Simulation summary

Task: estimate the r2SCAN ΔSCF result for antisite Ga on the Zn sublattice complexed with antisite Zn on the Ga sublattice in IGZO (InGaZnO4) (P2/m, #10) (Ga and Zn ordered in rows, charge 0, atom: Zn with 5 O at 1.97 to 2.44 Å, part of the defect) (remark: such values missed their lab check, which had only other elements).
Answer: binding-energy shift of the Zn 2p photoemission peak from its position in the defect-free material -0.04 eV, initial-state Zn 2p binding-energy shift with respect to the pristine crystal -0.03 eV and ΔE_B(Zn 2p) due to final-state effects (vs. the pristine host) -0.01 eV